First-principles data

amorphous SiO2 with 2.1 OSiMe3 and 2.1 OH per nm², etch step (*O)3Si(OH) + HF(g) + HF(g) → (*O)2SiF(OH) + *OH + HF(g) (HF breaking the Si-O back bond, with a second HF as the proton's relay), at the Si that starts bonded to O at 1.60, O at 1.61, O at 1.62 and O at 1.65 Å, whose 1.60 Å bond breaks, 1.45 nm² cell / HSE06-D3(BJ)//r2SCAN+rVV10 with a CCSD(T) cluster correction (remark: r2SCAN+rVV10 missed its lab check on barriers; a higher saddle may lie on the way; one patch of a glass that a learned potential made; one site of one small amorphous model) / Ea (from the adsorbed state): 1.67 eV / E(TS) − E(separated reactants): 0.73 eV / backward activation energy Ea,b (adsorbed products as reference): 0.51 eV